Calculated properties

Formula; Space group; Method; Volume scaling exponent of the magnetic moment; Bulk modulus (K) [GPa]
Y₄CoRu; C2/c; r2SCAN; 2.72; 54.5
TiVZn; P2₁/m; r2SCAN; 3.10; 112